Computed values

Hartree-Fock+SOC gives BeCd3Se4 (P-43m) a calculated band gap of 7.60 eV.
PBEsol0 gives Cs2PoI6 (I4/m) a calculated band gap of 2.81 eV.